[r2SCAN+rVV10] ReO2F3 (P21/c, monoclinic): calculated band gap = 4.10 eV
[r2SCAN+U+rVV10] RbCdTiCl6 (Cc): formation energy = -1.80 eV/atom
[DFT (r2SCAN)] Cu2HgS (I-42d, tetragonal): mean electron effective mass = 0.33 m_e
[DFT (r2SCAN)] Na4Ce3SnS8 (R-3m, rhombohedral): spin polarisation of current = 8 %
[r2SCAN+U+rVV10] K3Fe2Br8 (P-1): electrons per atom (filled shells, K 3p) = 6.0, band centre from the Fermi level (filled shells, K 3p) = -13.27 eV, electrons per atom (filled shells, Fe 3d) = 6.1, band centre from the Fermi level (filled shells, Fe 3d) = -5.39 eV, electrons per atom (filled shells, Br 4p) = 5.6, band centre from the Fermi level (filled shells, Br 4p) = -2.41 eV
[r2SCAN+U] Ce4UO10 (I4/m, tetragonal): electrons per atom (filled shells, Ce 5d) = 1.3, band centre from the Fermi level (filled shells, Ce 5d) = -4.81 eV, electrons per atom (filled shells, Ce 4f) = 0.9, band centre from the Fermi level (filled shells, Ce 4f) = -2.48 eV, electrons per atom (filled shells, U 6d) = 1.5, band centre from the Fermi level (filled shells, U 6d) = -5.26 eV
[DFT (r2SCAN)] Ta3Nb8 (C2/m, monoclinic): states at the Fermi level per eV per atom of its element (Ta 5d) = 1.10, states at the Fermi level per eV per atom of its element (Nb 4d) = 1.18
[DFT (r2SCAN)] Cs4PuF7 (C2/m, monoclinic): electron mass (along b) = 7.8 m_e